The band of the Si-O stretch of OH bonded to Si (mixed with the motion of the slab's own bonds; the lower in wavenumber of 2 such; 4 modes per cell) at the reacting site before the step O-H* + SiMe3(NEt2) → O-SiMe2(NEt2)* + CH4 on a-SiO2 with 4.1 surface OH sites per nm² (1.5 nm² supercell) was studied in r2SCAN+rVV10 (remark: one small patch, and a learned potential made the glass), where its average interatomic distance in the bonds that stretch equals 1.621 Å, its Cartesian spring constant between the bonded atoms along the internuclear axis equals 27.8 eV/Å² and its assigned motion's contribution to the vibrational band equals 73 %.